According to LAK on r2SCAN geometries, an O atom (bonded to 2 Ga and 1 Zn; 3.33 Å from the defect) at interstitial H (charge -1; as a hydroxyl; nearest metals Zn at 2.4 Å, Ga at 2.6 Å, In at 2.6 Å, In at 2.7 Å and Ga at 2.9 Å) in low-density a-InGaZnO₄ (ρ = 5.24 g/cm³) (remark: such values missed their lab check; a learned potential made the glass; metals trap two of the electrons, and in HSE06 such forms are almost never as stable as charge +1) has a quadrupole coupling C_Q of ¹⁷O of 4.57 MHz.